NbCrSi (P-62m), (10-10) surface, 11.4 Å film / PBEsol / calculated band gap E_g 0.0 eV
(101)-oriented ordered Ba0.5Ca0.5 surface (P4/nmm), 8.3-Å-thick slab / PBEsol / calculated band gap E_g 0.0 eV
(110)-oriented Rh5CuAl4 surface (P4/mmm), 8.4-Å-thick slab / HISS / calculated band gap E_g 0.0 eV
ordered Ta0.5Nb0.5Pd3 (P-6m2) / HSE06 / calculated band gap E_g 0.0 eV